DFT results

1. free-standing brookite TiO₂(210) slab with 4 cation layers, orientation given for a 9.2 × 5.4 × 5.1 Å bulk cell, each surface carrying 7 adsorbed H₂O per 73 Å²: r2SCAN+rVV10 (remark: not checked against measurements) mean bond length of O bound to 2 cations (at the surface) 1.91 Å, mean Bader charge of O bound to 2 cations (at the surface) -1.15 e, mean bond length of O bound to 3 cations (at the surface) 1.96 Å, mean Bader charge of O bound to 3 cations (at the surface) -1.18 e, mean bond length of OH bound to 1 cation (at the surface) 1.89 Å, mean Bader charge of OH bound to 1 cation (at the surface) -0.59 e
2. unsupported (010) nanosheet comprising 5 cationic layers of m-ZrO₂ (P21/c), pristine surface: r2SCAN+rVV10 (remark: not checked against measurements) mean bond length of O bound to 2 cations (at the surface) 1.99 Å, mean Bader charge of O bound to 2 cations (at the surface) -1.24 e, mean bond length of O bound to 4 cations (at the surface) 2.23 Å, mean Bader charge of O bound to 4 cations (at the surface) -1.38 e
3. slab model of the antipolar orthorhombic Pbca Hf₀.₅Zr₀.₅O₂ (001) surface (free-standing, 6 cation layers), clean film at a biaxial strain of +3%, Hf planes alternating with Zr planes, indexed to a 10.0 × 5.2 × 5.1 Å bulk cell: r2SCAN+rVV10 (remark: not checked against measurements; it may have no barrier to the lower form; only metastable) mean bond length of O bound to 2 cations (at the face with the higher vacuum level) 1.97 Å, mean Bader charge of O bound to 2 cations (at the face with the higher vacuum level) -1.22 e, mean bond length of O bound to 3 cations (at the face with the higher vacuum level) 2.12 Å, mean Bader charge of O bound to 3 cations (at the face with the higher vacuum level) -1.32 e, mean bond length of O bound to 4 cations (at the face with the higher vacuum level) 2.28 Å, mean Bader charge of O bound to 4 cations (at the face with the higher vacuum level) -1.39 e